Calculated properties

Calculations on AuCo4Ta (F-43m, No. 216) with r2SCAN yield a reflectivity at 450 nm of 56 %, a reflectivity at 550 nm of 56 %, a reflectivity at 633 nm of 57 % and a reflectivity at 650 nm of 58 %.
Calculations on AlTaB4 (P6/mmm, No. 191) with r2SCAN yield a reflectivity at 450 nm of 51 %, a reflectivity at 550 nm of 51 %, a reflectivity at 633 nm of 51 % and a reflectivity at 650 nm of 51 %.
With r2SCAN, we obtain for hcp Pd (P63/mmc) a reflectivity at 450 nm of 65 %, a reflectivity at 550 nm of 66 %, a reflectivity at 633 nm of 68 % and a reflectivity at 650 nm of 69 %.
With r2SCAN, we obtain for Mg2YGeN (P4/mmm, No. 123) a reflectivity at 450 nm of 46 %, a reflectivity at 550 nm of 42 %, a reflectivity at 633 nm of 40 % and a reflectivity at 650 nm of 40 %.
With r2SCAN, we obtain for Zn11AgZr (C2/m, No. 12) a reflectivity at 450 nm of 59 %, a reflectivity at 550 nm of 55 %, a reflectivity at 633 nm of 57 % and a reflectivity at 650 nm of 57 %.
With r2SCAN, we obtain for Ag3Pt5 (C2/m, No. 12) a reflectivity at 450 nm of 61 %, a reflectivity at 550 nm of 66 %, a reflectivity at 633 nm of 70 % and a reflectivity at 650 nm of 71 %.
Calculations on SnGaSr2N (P2_1/m, No. 11) with r2SCAN+rVV10 yield a reflectivity at 450 nm of 42 %, a reflectivity at 550 nm of 39 %, a reflectivity at 633 nm of 36 % and a reflectivity at 650 nm of 36 %.
With r2SCAN, we obtain for BaSr3Ag (Pm-3m) a reflectivity at 450 nm of 43 %, a reflectivity at 550 nm of 59 %, a reflectivity at 633 nm of 54 % and a reflectivity at 650 nm of 55 %.
Calculations on CaAu4ZnIn2 (R-3m) with r2SCAN yield a reflectivity at 450 nm of 76 %, a reflectivity at 550 nm of 71 %, a reflectivity at 633 nm of 69 % and a reflectivity at 650 nm of 70 %.
Calculations on La2RuAl3 (P63/mmc) with r2SCAN yield a reflectivity at 450 nm of 57 %, a reflectivity at 550 nm of 56 %, a reflectivity at 633 nm of 55 % and a reflectivity at 650 nm of 56 %.
With r2SCAN+rVV10, we obtain for Bi4Pd4Sr3 (Immm, No. 71) a reflectivity at 450 nm of 35 %, a reflectivity at 550 nm of 42 %, a reflectivity at 633 nm of 49 % and a reflectivity at 650 nm of 50 %.
Calculations on Ag3Ga8 (Pm-3m) with r2SCAN yield a reflectivity at 450 nm of 80 %, a reflectivity at 550 nm of 81 %, a reflectivity at 633 nm of 83 % and a reflectivity at 650 nm of 83 %.
Calculations on Ir8Ni (I4/mmm, No. 139) with r2SCAN yield a reflectivity at 450 nm of 73 %, a reflectivity at 550 nm of 76 %, a reflectivity at 633 nm of 76 % and a reflectivity at 650 nm of 76 %.
With r2SCAN, we obtain for Ga2Ir2LaSr (P-3m1, No. 164) a reflectivity at 450 nm of 51 %, a reflectivity at 550 nm of 56 %, a reflectivity at 633 nm of 55 % and a reflectivity at 650 nm of 54 %.
With r2SCAN, we obtain for PdSc3N (Pm-3m, No. 221) a reflectivity at 450 nm of 39 %, a reflectivity at 550 nm of 40 %, a reflectivity at 633 nm of 39 % and a reflectivity at 650 nm of 37 %.
Calculations on Ga2AgMg6 (C2/m, No. 12) with r2SCAN yield a reflectivity at 450 nm of 84 %, a reflectivity at 550 nm of 82 %, a reflectivity at 633 nm of 80 % and a reflectivity at 650 nm of 80 %.